{"formula": "Br1 Cl4 Na5", "sg": "C2/m, monoclinic", "case": "(110) facet, d_slab = 3.8 Å", "xc": "HSE06 hybrid DFT", "average nearest-neighbor distance ⟨dNN⟩ [Å]": 2.652, "film thickness measured between the outermost atomic centers [Å]": 2.829, "closest atom–atom distance [Å]": 2.599}
{"formula": "Br6 Na1 Rb2 Rh1", "case": "thin film exposing the (10-10) face, ~13 Å thick, indexed on the ordered crystal's axes, outermost Rb replaced by K", "xc": "DFT (PBEsol)", "average nearest-neighbor distance ⟨dNN⟩ [Å]": 2.696, "thickness between the outermost atoms [Å]": 10.44, "distance from a substituted site to the nearest host atom in the film [Å]": 3.233}
{"formula": "Ca1 La5 Mg4", "sg": "P4/mmm, tetragonal", "case": "(110) facet, d_slab = 5.6 Å", "xc": "r2SCAN meta-GGA", "average nearest-neighbor distance ⟨dNN⟩ [Å]": 3.339, "film thickness measured between the outermost atomic centers [Å]": 3.862, "closest atom–atom distance [Å]": 3.270}
{"formula": "Sc2Co3Al", "case": "(10-10) film, about 9 Å thick (on the ordered crystal's own axes), with Ir for the outermost Co", "xc": "DFT (PBEsol)", "average nearest-neighbor distance ⟨dNN⟩ [Å]": 2.462, "thickness between the outermost atoms [Å]": 7.531, "distance from a substituted site to the nearest host atom in the film [Å]": 2.438}